First-principles data

When InGa5B2N8 [R3m, #160] is calculated with PBEsol, the hole mass (harmonic mean over directions) is 0.643 m_e.

When Al2TaNbO8 [Cm, #8] (biaxially strained by -2% in the (100) plane) is calculated with r²SCAN, the hole mass (harmonic mean over directions) is 3.031 m_e, the energy relative to the unstrained cell is 11.24 meV/atom and the mean in-plane stress, positive in tension is -7.505 GPa.

When Tl2AgRhCl6 [Fm-3m] is calculated with optB86b-vdW, the hole mass (harmonic mean over directions) is 5.539 m_e.

We ran r²SCAN on CdBiAsO5 [P-1, #2] (biaxially strained by -3% in the (001) plane) (remark: doubtful) and found that its hole mass (harmonic mean over directions) is 1.762 m_e.

We ran PBEsol on Pb4CdSe2Te3 [R3m, #160] and found that its hole mass (harmonic mean over directions) is 0.216 m_e.

When SrCu2O2 [I4_1/amd, #141] (under uniaxial strain of +2.25% in the [110] direction) is calculated with r²SCAN, the hole mass (harmonic mean over directions) is 0.808 m_e, the energy relative to the unstrained cell is 1.248 meV/atom and the uniaxial stress, positive in tension is 1.276 GPa.

When MgBe7S5Se3 [P3m1, #156] is calculated with r2SCAN+rVV10, the hole mass (harmonic mean over directions) is 0.578 m_e and the median energy of the optical transitions is 7.533 eV.

We ran PBEsol on InAlS3 [P63/mmc] (+2% biaxial strain in the (10-10) plane, other dimensions held) and found that its hole mass (harmonic mean over directions) is 0.880 m_e, its energy relative to the unstrained cell is 8.971 meV/atom and its mean in-plane stress, positive in tension is 3.449 GPa.

When InGa4P2As3 [Imm2, #44] (under uniaxial strain of -2% in the [010] direction) is calculated with r²SCAN, the hole mass (harmonic mean over directions) is 0.311 m_e.

We ran LDA on C2N2Te3 [Pnma, #62] (remark: doubtful) and found that its hole mass (harmonic mean over directions) is 0.769 m_e.

We ran SCAN on LaYCu2O4 [P-3m1, #164] (remark: doubtful) and found that its hole mass (harmonic mean over directions) is 3.441 m_e.

We ran HLE17 on H2Ca2O3 [P-3m1, #164] (remark: doubtful) and found that its hole mass (harmonic mean over directions) is 2.000 m_e.

We ran LAK on SrPb2SnTe3S [Pm, #6] (+2% [100] uniaxial strain, lateral dimensions fixed) and found that its hole mass (harmonic mean over directions) is 0.162 m_e.

When GaB3NPAs2 [Cm] is calculated with PBEsol (remark: doubtful), the hole mass (harmonic mean over directions) is 0.279 m_e.

We ran LDA on ordered Sc0.5Ga0.5N [P-3m1, #164] and found that its hole mass (harmonic mean over directions) is 0.610 m_e.

When C10H10F6IN2P [C2/m] (-1.5% biaxial strain in the (100) plane) is calculated with r2SCAN+D4 (remark: doubtful), the hole mass (harmonic mean over directions) is 1.726 m_e.